{"formula": "a-InGaZnO₄ obtained at a quenching rate of 270 K ps⁻¹", "case": "In atom (bonded to 6 O; 2.83 Å from the defect) at interstitial H (charge +1; as a hydroxyl; nearest metals Zn at 2.4 Å, In at 2.6 Å, Ga at 2.6 Å, In at 2.8 Å and In at 2.9 Å)", "xc": "r2SCAN meta-GGA", "remark": "such values missed their lab check, which had only other elements; a learned potential made the glass", "quadrupole coupling C_Q of ¹¹⁵In [MHz]": 390, "field-gradient asymmetry η": 0.73}